Calculated properties

formula, case, method, remark, "Ga 2p3/2 binding energy (referenced to the vacuum level of the adsorbate-free surface, calibrated to one measured line) [eV]"
clean GaAs(110), "surface Ga atom (bonded to 3 As, and to F of the adsorbate; 2.4 Å below the adsorbate-free surface's top heavy atom) beside reacted ClF3 (split into Cl (on As), F (on As) and 2 × F (on Ga)), coverage 0.74 per nm²", r2SCAN ΔSCF on r2SCAN+rVV10 geometries, "its lab check passed, but had no case like this; its calibration, in a metal, may not carry over; other products may be lower", 1122.32
beta-Ga2O3 (010) (clean surface), "surface Ga atom (bonded to 3 O, and to O of the adsorbate; 0.1 Å below the adsorbate-free surface's top heavy atom) beside intact adsorbed acetylacetone (enol), coverage 0.73 per nm²", HSE06 ΔSCF on r2SCAN+rVV10 geometries, "its lab check passed, but had no case like this; the surface is metastable, as it has a lower form; its calibration, in a metal, may not carry over; at best metastable, as a reacted form is lower; a bond of the surface opens", 1122.95